DFT results

At the r2SCAN level, LiNi₂AlO₄ [Cmmm, no. 65] shows a highest magnetic moment on any atom of 1.56 μ_B, a magnetic polarization J of 0.00 T and a ferromagnetic stabilization energy relative to the lowest competing magnetic order of -189 meV per magnetic atom.
According to PBE, BeCrBO₄ [C2/m, no. 12] has a shear elastic modulus of 139.6 GPa and an E-modulus of 344 GPa.